WPt3 (space group Pm-3m) / MACE-MPA-0 (machine-learned potential) (remark: without LO-TO splitting) / maximum zone-center phonon frequency (no LO-TO splitting) 152 cm^-1
Cs<sub>2</sub>SCl<sub>4</sub>IBr (space group No. 107) / r²SCAN+D3(BJ)-ATM+SOC / atomic volume 32 Å^3/atom
NbKS<sub>2</sub> (space group No. 187) / MGGAC / harmonic average of the effective mass of holes over crystal directions 0.576 m₀
PbO<sub>2</sub> (space group No. 87), [110] axis strained uniaxially by -1.5% / r²SCAN / E<sub>strained</sub> − E<sub>unstrained</sub> 0.444 meV atom⁻¹ / uniaxial stress (tension positive) -0.526 GPa
SnAu<sub>2</sub> (space group No. 140) / PBEsol / ΔE<sub>f</sub> -0.1 eV atom⁻¹
AlAg<sub>4</sub> (space group No. 71) / PET-MAD-S 1.6 (machine-learned potential) / Hill shear modulus 19.46 GPa / Hill-averaged Young's modulus 54.21 GPa / Poisson's ratio (Hill) 0.393 / longitudinal sound speed in the polycrystalline material 3.496 km s⁻¹ / v<sub>t</sub> (polycrystal) 1.469 km s⁻¹ / Θ<sub>D</sub> (elastic) 192.8 K
Ga<sub>6</sub>InAs<sub>7</sub> (space group No. 160) / revPBE0+SOC / calculated smallest direct gap 1.437 eV
stannite SnCoAg<sub>2</sub>S<sub>4</sub>, under biaxial strain of -1.6% in the (100) plane / r²SCAN / total magnetic moment per atom 0.0 μB per atom